Simulation summary

Crystal; Symmetry; System; Method; Remark; Result
Bi2Sb4S2Te7; No. 156; V_Te[0] defect (site 3 of 7), 45-atom supercell; HSE12s; -; calculated electronic gap between occupied and empty levels 0.161 eV
LaY5N6; C2/m; Sr substituting for Y (site 2 of 3), 1 in 20; r2SCAN+SOC; -; ΔE_sub 3.41 eV
hexagonal YH3O3; P63/m; (0001) surface, 3.5 Å film; HSE12s; -; calculated electronic band gap 6.33 eV
copper(II) titanate (CuTiO3); No. 2; Ti_Cu[0] defect, 30-atom supercell, elemental reference states; r2SCAN meta-GGA; -; E_f -6.06 eV
Y9Al3N2; No. 164; -; vdW-DF3-opt1; -; electronic density of states near the Fermi level (within about 0.4 eV) 0.681 states/eV per atom
In7GaSe5S3; Pm; sheet, 1 layer; rVV10; -; heat of formation -0.47 eV/atom
BaSr2Pd2Cd2; No. 15; -; DFT (PBEsol); doubtful: it relaxed to a cell whose proportions differ from the given one's by over 8%; heat of formation -0.41 eV/atom
(110)-oriented PdNiZnIn surface; No. 216; 10.9 Å thick film; DFT-LDA; -; electronic density of states near the Fermi level (within about 0.2 eV) 0.504 states/eV per atom
rock-salt cadmium monoxide; -; Er_Cd defect, 1-in-16 replacement; r2SCAN meta-GGA; -; "electronic density of states near the Fermi level (within about 0.4 eV) 0.158 states/eV per atom; spin polarization near EF -79.30 %; total spin magnetic moment of the cell 2.877 Bohr magnetons; largest local spin magnetic moment μ_spin 2.827 Bohr magnetons"
(110)-oriented La2H5 surface; No. 141; 9.7 Å thick film; DFT (PBEsol); -; E_surf 0.92 J/m2
(10-11)-oriented Ti2Se3 surface; No. 167; 10.3 Å thick film; r2SCAN+SOC; doubtful: the gap is so narrow that the bands may be crossed or inverted; calculated lowest direct band-gap energy E_dir 0.062 eV
(001)-oriented Sc3BiTe2 surface; No. 139; 8.8 Å thick film; DFT (PBEsol); -; work function φ 3.20 eV
Heusler HfNi2Al; No. 225; -; DFT-LDA; -; electronic density of states near the Fermi level (within about 0.4 eV) 0.652 states/eV per atom
InGaN2; Amm2; neutral In-on-Ga antisite (site 1 of 2), 32-atom cell, from the pure elements; HSE06 hybrid DFT; -; E_f 1.28 eV
Sn6GeSi5; No. 6; Al_Si defect (site 3 of 5), 1-in-10 replacement; HSE06 hybrid DFT; -; ΔE_sub 0.07 eV
Sn4GeSSe9; Cm; sheet, 1 layer; rVV10; -; heat of formation -0.16 eV/atom